{"formula": "trigonal Mg2SeTe (11-20) surface", "sg": "No. 156", "case": "film 8.8 angstroms in thickness", "xc": "HISS", "calculated smallest direct gap [eV]": 3.773}
{"formula": "hcp Ag", "xc": "HSE06 hybrid DFT", "density of states within about 0.2 eV of the Fermi level [states/eV per atom]": 0.244, "mean Fermi velocity [10⁵ m/s]": 15.58}